First-principles data

## Cu$_2$Al$_3$ (P$\bar{3}$m1), O at a vacancy of Cu near Cu on Al's site, replacing one 1a Al atom
r2SCAN meta-GGA results
remark: not checked against measurements
relative formation energy versus the interstitial O–Al vacancy complex, vacancy on the 1an Al site: -1.00 eV